[r2SCAN-D4//ωB97X-D3(BJ)] gas-phase dissociative electron attachment e⁻ + PGMEA → CH3OCH2CH(O)CH3 + CH3CO⁻, parent molecule: 1-methoxy-2-propyl acetate (remark: not checked against measurements): 0 K thermochemical threshold energy = 3.77 eV